Task: estimate the GGA-PBEsol result for TaCo₂ in Fd3̄m, cubic.
Answer: lowest ω_opt(Γ) (< 0 if imaginary) -63.64 1/cm

As measured, CdSe (F-43m) has a zone-centre TO phonon of 169 cm⁻¹ (zincblende, 300 K).
Q: What does rSCAN give for zinc-blende CdSe in F-43m (remark: without LO-TO splitting)?
A: The top zone-centre optical mode is 163 1/cm.

Q: What does r²SCAN give for HfZrWC in P6̄m2, hexagonal (-3% uniaxial deformation along [0001])?
A: The ⟨ε⊥⟩ is 0.771 %.

Task: estimate the PBE+SOC result for L10 PtZn (external pressure of 12 GPa).
Answer: average DOS within approximately ±0.2 eV of the Fermi level 0.213 states/eV per atom and avg. Fermi velocity vF 11.14 10⁵ m/s

Task: estimate the r2SCAN+D3(BJ) result for Rb₃HI₂ in P4/mmm, tetragonal (remark: doubtful).
Answer: electron band mass 0.76 m₀

Q: What does GGA-PBEsol give for Cd₄Zn₂SSe₅ in P3m1, trigonal?
A: The hole effective mass (harmonic mean over directions) is 0.225 m₀.

Q: What does optB88-vdW give for MgVAsO₆ in Cm, monoclinic (remark: doubtful)?
A: The electron band mass is 1.39 m₀.

Task: estimate the GGA-PBEsol result for a sheet of Mg3CuCl8 (+1.6% biaxial strain in its plane).
Answer: average DOS within approximately ±0.2 eV of the Fermi level 0.357 states/eV per atom, spin polarization ratio near the Fermi energy -98.18 % and max. atomic spin moment ms 0.498 Bohr magnetons

Q: What does r²SCAN give for Pt₄CoAl₃ in P3m1, trigonal (remark: doubtful: it includes the strain energy of another functional's geometry)?
A: The E_f is -0.6 eV atom⁻¹.

Q: What does GGA-PBE give for Sr2TiSnO6 in Amm2?
A: The E_f is -2.6 eV atom⁻¹.

Task: estimate the SevenNet-l3i5 (machine-learned potential) result for ordered Mg₂Si₀.₅Ge₀.₅ in P4/mmm, tetragonal.
Answer: volume per atom 22 Å^3/atom

Q: What does GGA-PBEsol give for TaWC₂ in R3̄m, rhombohedral (+2.4% uniaxial deformation along [0001])?
A: The computed bandgap is 0.0 eV.

Task: estimate the PBE+D3(BJ) result for Bi₂InSbTe₆ in R3m, rhombohedral (+2.4% (0001) biaxial strain).
Answer: volume per atom 33 Å^3/atom

Q: What does MACE-MPA-0 (machine-learned potential) give for Hf₂ZrSnO₈ in R3m, rhombohedral?
A: The Voigt–Reuss–Hill shear modulus is 96.85 GPa, the isotropic Young's modulus in the Voigt–Reuss–Hill (VRH) scheme is 256.0 GPa, the elastic stiffness c11 is 372.6 GPa, the elastic stiffness c12 is 149.9 GPa, the elastic stiffness c13 is 205.5 GPa and the elastic stiffness c33 is 290.7 GPa.

Q: What does GGA-PBEsol give for InGaO3 in R-3 (at 16 GPa)?
A: The electron band mass is 0.22 m₀.

Q: What does LDA give for Ge₂InGaTe₅ in P3m1, trigonal (remark: doubtful: it includes the strain energy of another functional's geometry)?
A: The E_f is -0.1 eV atom⁻¹.